Computed values

crystal  symmetry  case  functional  result
V3B2  P4/mbm  (100) surface, 8.5 Å film  DFT (PBEsol)  electronic density of states near the Fermi level (within about 0.2 eV) 0.702 states/eV per atom
MnAu2Al  Fm-3m  (110) surface, 8.9 Å film  DFT (PBE)  electronic density of states near the Fermi level (within about 0.2 eV) 0.435 states/eV per atom; spin polarization around the Fermi energy -23.45 %; maximum site-projected spin moment 4.276 Bohr magnetons
PtNiGeSi  Pmc21  -  DFT (PBEsol)  electronic density of states near the Fermi level (within about 0.2 eV) 0.279 states/eV per atom
CaZn2Sb2  P-3m1  -  DFT (PBEsol)  electronic density of states near the Fermi level (within about 0.2 eV) 0.049 states/eV per atom
NiCu6  -  (001) film, approximately 8 Å thick, {311} in cubic notation, with ruthenium replacing the outermost copper  optB86b-vdW  electronic density of states near the Fermi level (within about 0.2 eV) 1.346 states/eV per atom; spin polarization around the Fermi energy -22.10 %; maximum site-projected spin moment 0.453 Bohr magnetons
GdRuPdSi2  I-4m2  -  DFT (r2SCAN)  electronic density of states near the Fermi level (within about 0.2 eV) 0.410 states/eV per atom; spin polarization around the Fermi energy -0.16 %; maximum site-projected spin moment 7.095 Bohr magnetons
Cu2TlTe2  I4/mmm  (100)-oriented surface, film 5.9 angstroms in thickness  DFT (r2SCAN)  electronic density of states near the Fermi level (within about 0.2 eV) 0.455 states/eV per atom
TiIrSi2  Pmc21  (110) surface, 8.9 Å film  DFT (PBEsol)  electronic density of states near the Fermi level (within about 0.2 eV) 0.460 states/eV per atom